Simulation summary

compound & symmetry & theory & result \\
\hline
MgGa₄As₄Se & R3m & PET-OMAD-S+D3(BJ) (machine-learned potential) & lowest zone-center optical phonon frequency (negative if imaginary) 30.82 cm-1 \\
LiAl2NbO6 & R3 & r2SCAN & V/N 9.5 Å^3/atom \\